Simulation summary

A surface Hf atom (bonded to 4 O and 2 F, and to Cl of the adsorbate; 1.0 Å below the adsorbate-free surface's top heavy atom) beside intact adsorbed HfCl4 on fluorinated monoclinic HfO2(001), with 7.6 bridging F per nm² (coverage 0.95 per nm²) was studied in PBEsol ΔSCF on r2SCAN+rVV10 geometries (remark: its lab check passed, but had no case like this; one of several forms of this termination; the surface is metastable, as it has a lower form; less sure for a transition metal in a compound), where its Hf 4f7/2 binding energy shift relative to the substrate peak equals 0.05 eV.